Simulation summary

r2SCAN+D3(BJ) gives C11H17NS3 in P1 a ρ of 1.379 g/cm³, an average nearest-neighbor distance ⟨dNN⟩ of 1.194 Å, an a-axis lattice constant of 5.980 Å, a lattice constant b of 6.714 Å, a length of lattice vector c of 9.087 Å and a S-site bond length averaged over the 2 nearest neighbours of 1.789 Å. DFT-LDA gives YNiIn in Pnma (remark: doubtful: it includes the strain energy of another functional's geometry) an E_f of -0.50 eV atom⁻¹. hybrid DFT (HSE06) gives Co2PdPtMn8 in C2/m (remark: doubtful: the cell isn't fully relaxed) a net magnetization of 3.23 Bohr magnetons per atom. PET-OMat-S (machine-learned potential) predicts that RhNi6Au in P4/mmm has a lowest ω_opt(Γ) (< 0 if imaginary) of 100.7 cm^-1. DFT (PBEsol) gives CaSnS2 in P4/mmm a V/N of 23.2 Å^3/atom. DFT (PBEsol) gives TiScBr6 in R-3 a V/N of 26.9 Å^3/atom. AK13 gives C28H24N2O4S4 in P-1 an average electron effective mass of 3.33 m_0. hybrid DFT (HSE06) predicts that Mg2LaTaO6 in R-3 (remark: doubtful: two programs disagree under PBEsol) has an average electron effective mass of 1.30 m_0.